Computed values

With PBE+D3(BJ), we obtain for the tantalum rhenium sulfide TaReS4 in P-6m2, no. 187 a V/N of 17.9 Å^3/atom.
Calculations on a sheet of ordered In0.5Ga0.5Se with r²SCAN (remark: doubtful) yield a valence band maximum below the vacuum level of 6.11 eV.
Calculations on GeSi5N8 in Pm (-1.5% biaxial strain in the (010) plane) with PBEsol yield a V/N of 10.5 Å^3/atom.
With PBEsol, we obtain for HfTi3Se5O3 in Pmm2, no. 25 a V/N of 18.7 Å^3/atom.
Calculations on ordered Sc0.6In0.4N in R-3m, no. 166 (under biaxial strain of +1.6% in the (0001) plane, other dimensions fixed) with PBEsol yield a theoretical VBM–CBM gap of 0.69 eV.
Calculations on the nickel vanadium telluride NiVTe4 in P21/m, no. 11 (+1.2% uniaxial strain parallel to [010]) with MACE-MPA-0 (machine-learned potential) yield a V/N of 25.8 Å^3/atom.
With HSE06, we obtain for Li2H2SbCl in Pm, no. 6 (under 5 GPa) a theoretical minimum direct band gap of 1.090 eV.
With PBEsol, we obtain for MgPdZn2 in Fm-3m (remark: without LO-TO splitting) a highest Γ-point phonon frequency of 273 cm-1.
With GW (G0W0 from PBE), we obtain for Ag2LiCl2Br in P3m1, no. 156 (+3% biaxial strain parallel to (0001)) a theoretical VBM–CBM gap of 3.30 eV.
With AM05, we obtain for C15 CaPd2 in Fd-3m, no. 227 (under 6 GPa) a density of states N(E) averaged over approximately EF ± 0.2 eV of 0.571 states/eV per atom.
With PBE, we obtain for rhombohedral iron(III) fluoride (+1.5% biaxial strain parallel to (0001)) a net spin moment of 0.00 μB/atom.
Calculations on the chromium niobium nitride CrNbN2 in P4/mmm, no. 123 with r²SCAN yield a net spin moment of 0.62 μB/atom.
With LAK, we obtain for a sheet of antimony oxysulfide (Sb2OS2) (uniaxially strained in-plane by +4.8%, normal to a shortest lattice vector) a valence band maximum below the vacuum level of 5.63 eV.
Calculations on Li2NaPb intermetallic in Fm-3m, no. 225 with LDA yield an elastic modulus C44 of 28.56 GPa, a ν (Hill average) of 0.225, a polycrystalline longitudinal elastic wave velocity vl of 3.248 km s⁻¹, a polycrystalline transverse sound velocity of 1.934 km s⁻¹ and a ΘD (elastic) of 235.1 K.
Calculations on Ga2AlPAs2 in Imm2 (+0.5% biaxial strain in the (001) plane) with GFN1-xTB (tight binding) yield an elastic strain energy of 0.330 meV/atom and an average of the two in-plane principal stresses (tension taken as positive) of 0.457 GPa.
Calculations on the manganese cobalt iron germanide Mn2CoFeGe2 in P-6m2, no. 187 with PBEsol yield a density of states N(E) averaged over approximately EF ± 0.2 eV of 0.716 states/eV per atom, a spin polarization near EF of -1.28 % and a maximum local spin moment of 2.240 μB.